Computed values

Mg-substituted polar orthorhombic ZrO2 with Mg on 3.12% of cation sites and 1.56% of the O sites vacant to compensate it ((111)-oriented film at +2% biaxial strain, single Zr31MgO63 special quasirandom structure) was studied in LDA (remark: not checked against measurements), where its average clamped static dielectric constant equals 28.3, its static dielectric constant perpendicular to the film plane at constant strain equals 29.5, its ε_∞ (mean) equals 5.40, its static dielectric constant along the long a axis at fixed strain equals 22.5, its constant-strain static dielectric constant, b-axis component equals 30.3 and its static dielectric constant along the polar c axis at fixed strain equals 32.0.